Simulation summary

With HSE06, we obtain for a rhenium-for-silicon substitution (Re_Si) in α-quartz silica (charge -1, spin 2, about C2 symmetry, nucleus: O with 1 Si at 1.57 Å and 1 Re at 1.95 Å, 1.95 Å from the atom with the most spin, mean of 2 alike) (remark: the ground state is unsure) an isotropic ¹⁷O hyperfine coupling a of -4.49 MHz, an axial ¹⁷O hyperfine coupling b (A∥ = a + 2b) of 2.38 MHz, a quadrupole coupling eQVzz/h of ¹⁷O of -3.98 MHz, a field-gradient asymmetry η of 0.16, a net spin on the atom (in its Voronoi cell) of 0.175 electrons and a net s spin on the atom (in its PAW sphere) of 0.002 electrons.